First-principles data

At the rev-vdW-DF2 level, CH3CH2CH(ads) → CH3CH2C(ads) + H(ads) on the Ir(100) surface (remark: this method missed its lab check) shows a transition-state energy relative to the adsorbed reactant of 0.16 eV.
According to optB88-vdW on rev-vdW-DF2 geometries, an ordered monolayer of the sulfonic acid C10H5F17O3S (R-SO3H → RSO3* + ½ H2, R = 1H,1H,2H,2H-perfluorodecyl) on (111) face of bare aluminum (grafting density 3.63 molecules/nm², 1 per simulation cell) (remark: not checked against measurements; a thicker slab binds a little more weakly) has a ΔE_rxn per molecule (vs uncoated surface + gas, negative if favourable) of -3.50 eV.
According to PBE0-D3(BJ)//ωB97X-D3(BJ), the gas-phase ion-pair formation e⁻ + MoO2(NMe2) → MoO2⁻ + NMe2⁺ (rearranged) + e⁻ (remark: not checked against measurements) has a 0 K thermochemical threshold energy of 7.62 eV.
At the r2SCAN level, Au_Si-H_i in Si (ground-state structure at each charge state q) shows a charge-state -1 relaxation volume, Fermi level pinned to the valence band edge of 5.0 Å3, a defect relaxation volume in charge state -1 at E_F = E_CBM of 7.8 Å3, a lowest (most negative or least positive) strain derivative of the formation energy among defect orientations, (001) biaxial tension, charge state -1, Fermi level at the valence band maximum of -66 meV/%, a max. slope of formation energy vs. (001) biaxial tensile strain across orientational variants of the defect, q = -1, E_F = VBM of -24 meV/%, a strain derivative of the defect formation energy for uniaxial stress along [110] (tensile strain positive), charge state -1, E_F at the VBM, minimum over defect orientations of -79 meV/% and a max ∂E_form/∂ε for [110] uniaxial stress, tension positive, maximum taken over orientations, charge state q = -1, ε_F = VBM of 17 meV/%.
At the ωB97M-V//ωB97X-D3(BJ) level, gaseous SiF3(iPr-amd) (name: (N,N'-diisopropylacetamidinato)trifluorosilane) (remark: not checked against measurements; the ion is at best metastable; a dipole-bound anion wouldn't show in this basis) shows an adiabatic electron affinity of -0.06 eV.
According to HSE06, Ge_Ga-N_O in β-Ga2O3 (ground-state structure at each charge state q) (remark: not checked against measurements) has a hydrostatic strain-induced shift in formation energy for charge state q = 0 at ΔV/V = -1.5% of 16 meV, a hydrostatic strain-induced shift in formation energy for charge state q = 0 at ΔV/V = +1.5% of -16 meV, an E_form(ε_biax = -2%) − E_form(ε_biax = 0), (001) plane, q = 0 of 57 meV, an E_form(ε_biax = +2%) − E_form(ε_biax = 0), (001) plane, q = 0 of -47 meV, a formation energy change ΔE_form of the defect in charge state 0 (uniaxial stress ∥ [100], -1% strain) of 26 meV and a formation energy change ΔE_form of the defect in charge state 0 (uniaxial stress ∥ [100], +1% strain) of -26 meV.
At the PBEsol ΔSCF on r²SCAN+rVV10 geometries level, an Al atom (in C2H6Al; bonded to 2 C, and to N and Ti of the surface) of the adsorbed product of the step AlMe3 → AlMe2* + Me* on clean (100)-oriented TiN surface (surface coverage 0.86 nm⁻²) (remark: its lab check passed, but had no case like this; the program warned about the relaxation's electronic state; its calibration, in a metal, may not carry over; the product may have lower forms) shows an Al 2p3/2 binding energy (referenced to the Fermi level, calibrated to one measured line) of 72.58 eV.
At the r²SCAN-D4//ωB97X-D3(BJ) level, the gas-phase protolysis Sb(N(CH3)2)3 + HCl → Sb(N(CH3)2)2Cl + HN(CH3)2 shows an enthalpy of reaction at 298 K of -86.0 kJ mol⁻¹.
At the RPBE//rev-vdW-DF2 level, the reaction AlH(CH3)2* → AlH(CH3)* + CH3* on Al-terminated RuAl(100) precovered with 1.9 chd per nm² (1.61 nm² cell, chd: 1,3-cyclohexadiene) (remark: the clean surface's cell may differ in width) shows a ΔE_TS relative to the clean surface (gas-phase reference for both) of 0.47 eV.
According to HSE06 ΔSCF on r²SCAN+rVV10 geometries, a C atom (in a molecule with no bond to the surface; bonded to 3 H and C; one of 2 alike) of intact adsorbed 3-hexyne on hydroxylated α-Al2O3(0001), with 15.3 bridging OH per nm² (coverage 0.73 per nm²) has an E_B(C 1s) (adsorbate-free surface E_vac = 0, calibrated to one experimental line) of 289.66 eV.
At the r2SCAN level, Bi on In's site in bixbyite In2O3 (Ia-3) (C2-symmetric In site, charge +2) shows a Bi-O bond length (2 nearest O atoms) of 2.10 Å, a Bi–O bond-stretching force constant (2 nearest O neighbours) of 10.3 eV/Å², a 3rd to 4th shortest Bi–O interatomic distance of 2.14 Å, a spring constant for stretching between bismuth and the 3rd to 4th closest oxygen atoms of 8.2 eV/Å², a d(Bi–O) for the 5th–6th nearest O atoms of 2.17 Å and a bond-stretching force constant k between Bi and its 5th through 6th closest O atoms of 6.7 eV/Å².
According to optB86b-vdW on r²SCAN geometries, iridium diffusing by the vacancy mechanism in ZrSi2 (Cmcm, orthorhombic) (on Zr's site, paired with a Zr vacancy, axes c < a < b) (remark: not checked against measurements; an upper bound; activation energies built on it missed their lab check) has a diffusion barrier along [100] of 3.64 eV, an upper-bound migration barrier for diffusion in the (010) plane of 3.83 eV and a maximum saddle-point energy of the dopant-moving jumps, with the lowest dopant–vacancy pair as zero of 1.96 eV.
According to LAK on r²SCAN geometries, an In atom (neighbours O at 2.04, 2.10, 2.10, 2.21, 2.30 and 2.32 Å; nearest metal Ga at 2.85 Å; 3.93 Å from the defect) at an O vacancy (charge +2; the missing O was bonded to 1 In and 2 Ga; nearest metals Ga at 1.7 Å, Ga at 1.8 Å, In at 2.1 Å, Ga at 2.9 Å and Ga at 3.2 Å) in amorphous In-Ga-O with In:Ga = 1:1 (remark: such values missed their lab check, which had only other elements; a learned potential made the glass; includes a lasting rearrangement of the glass) has a ¹¹⁵In C_Q of 239 MHz and an electric-field-gradient (EFG) asymmetry η of 0.54.
At the BEEF-vdW on rescaled rev-vdW-DF2 geometries level, outward N diffusion at the (0001) surface of ferromagnetic Co (10.5 N/nm² adlayer (5 per cell), initial state: weakest-bound atom at its most stable site up to 2.15 Å deep, final state: at its most stable surface site, others adsorbed throughout) (remark: not checked against measurements; metastable, as a structure with another adatom moved lies lower; a lower route may have been missed) shows an overall energy barrier without zero-point correction of 0.95 eV.
According to r2SCAN, a Ga atom (neighbours O at 1.80, 1.81, 1.85 and 1.91 Å; nearest metal Ga at 2.85 Å; 2.44 Å from the defect) at interstitial H (charge +1; as a hydroxyl; nearest metals Ga at 2.4 Å, Ga at 2.5 Å, Ga at 2.5 Å, Zn at 2.6 Å and In at 3.1 Å) in amorphous oxide with a metal composition of In:Ga:Zn = 1:3:2 (remark: such values missed their lab check; a learned potential made the glass) has a ⁷¹Ga quadrupolar coupling constant C_Q of -22.6 MHz and an electric-field-gradient (EFG) asymmetry η of 0.78.
At the HSE06 level, B_Al-Sc_Al in AlN (charge -1, spin 1/2, about C1 symmetry, nucleus: B with 4 N at 1.55 to 1.72 Å, part of the defect, 3.14 Å from the atom with the most spin) (remark: in a test radical the isotropic part was over 25% off the all-electron value) shows a smallest-magnitude ¹¹B A-tensor principal component of 58.1 MHz, a middle ¹¹B hyperfine tensor eigenvalue (ordered by magnitude) of 58.2 MHz, a principal ¹¹B hyperfine coupling constant with the largest absolute value of 65.7 MHz and a core polarisation term of the ¹¹B isotropic HFCC of -1.19 MHz.
According to optB88-vdW//rev-vdW-DF2, the carbon-depositing step CH2C* → CH2* + C* on mixed cobalt/silicon-terminated CoSi2(110) (remark: the same calculation in rev-vdW-DF2 missed its lab check) has a transition-state energy relative to the adsorbed reactant of 1.55 eV.
According to LAK on r²SCAN geometries, an O atom (bonded to 2 Ga and 1 Zn; to 1 In, 2 Ga and 1 Zn without the defect; 1.93 Å from the defect) at an O vacancy (charge +2; the missing O was bonded to 1 In and 3 Ga; nearest metals Ga at 2.1 Å, Ga at 2.2 Å, Ga at 2.3 Å, In at 2.5 Å and Ga at 3.1 Å) in amorphous oxide with a metal composition of In:Ga:Zn = 1:4:1 (remark: such values missed their lab check; a learned potential made the glass; includes a lasting rearrangement of the glass) has a ¹⁷O NMR quadrupolar coupling parameter C_Q of 4.90 MHz.
At the ωB97M-V/SMD//B3LYP-D4 level, the aqueous cleavage of the Ti-O bond of Ti(OH)F2-OTi(OH)3 (a cluster model of TiO2) by HF2⁻ (3 further explicit waters, etchant at 1 mol/L, a path on which the metal first binds the new group) (remark: this method missed its lab check; includes the metal's uptake of water; the metal may hold too few waters; forms with a further bridge, which can be much lower, were left out) shows a complexation free energy at 25 °C (reactant complex minus separated reactants) of -35.4 kJ mol⁻¹, a free energy of TS1 (Ti–F formation with H transfer) relative to the isolated reactants at 25 °C of -9.9 kJ mol⁻¹, a Gibbs energy change at 25 °C from the separated reactants to the first intermediate (bond uncleaved, metal bearing a new group other than water) of -65.0 kJ mol⁻¹, a ΔG(separated reactants → transition state 2) for forming the Ti–F bond at 25 °C of -32.1 kJ mol⁻¹, a free energy of intermediate 2, with the bond unbroken and a new non-aqua ligand on the metal centre, relative to the isolated reactants at 25 °C of -93.8 kJ mol⁻¹ and a Gibbs free energy of TS3 (2 H transfers) relative to the separated reactants at 25 °C of -28.5 kJ mol⁻¹.
At the PBEsol on HSE06 geometries level, N_O-Ta_Hf in monoclinic HfO2 (charge -1, spin 1/2, on the O site with 4 Hf at a mean 2.20 Å, about C1 symmetry, nucleus: Hf with 7 O at 2.05 to 2.24 Å, 3.44 Å from the atom with the most spin) (remark: hardly checked against measurements for such a metal; the isotropic part lacks core polarization) shows an A_iso(¹⁷⁷Hf) of 23.9 MHz and a dipolar ¹⁷⁷Hf hyperfine coupling constant T (A∥ = a_iso + 2T) of -0.45 MHz.
According to RPBE//rev-vdW-DF2, an adlayer of atomic N on Al/Cu-terminated θ-CuAl2(101) (1.41 nm² cell) (remark: not checked against measurements; the surface itself rearranges) has an average formation energy per adsorbate at a coverage of 0.7 nm⁻², relative to gas-phase N2 of -0.67 eV, an average formation energy per adsorbate at a coverage of 4.3 nm⁻², relative to gas-phase N2 of -0.50 eV and an average formation energy per adsorbate at a coverage of 6.4 nm⁻², relative to gas-phase N2 of -0.50 eV.
According to HSE06 on r²SCAN geometries, an O atom (bonded to 2 In and 1 Zn; 3.68 Å from the defect) at an O vacancy (charge 0; the missing O was bonded to 4 In; nearest metals In at 1.9 Å, In at 2.3 Å, In at 2.5 Å, In at 2.7 Å and Zn at 3.1 Å) in amorphous In-Zn-O with In:Zn = 5:1 (remark: such values missed their lab check; a learned potential made the glass; it may ionize in a larger cell) has a ¹⁷O NMR quadrupolar coupling parameter C_Q of 5.29 MHz.
According to r²SCAN+rVV10 on r²SCAN geometries, cleavage along a (0001) plane decorated with H interstitials in SiC (P63mc, hexagonal) (4H, guest density 6.1 H per nm², i.e. 1 per 2 primitive cells of the plane, neutral cell, separation between atomic planes 1.89 Å apart, exposing Si on one side and C on the other) (remark: not checked against measurements; may depend on the slab's thickness) has a change in relaxed work of separation per H atom (bulk-to-surface segregation energy, negative if embrittling) of -4.93 eV, a relative shift of the relaxed separation work from the pure-crystal value of -64.7 % and an energy per unit cross-sectional area to cleave into two relaxed surfaces of 2.63 J m⁻².
According to ωB97M-V//ωB97X-D3(BJ), the isolated LaCl3(thf) complex splitting into LaCl3 and THF (thf: tetrahydrofuran) (remark: not checked against measurements) has a ΔE_diss(0 K) of 1.38 eV.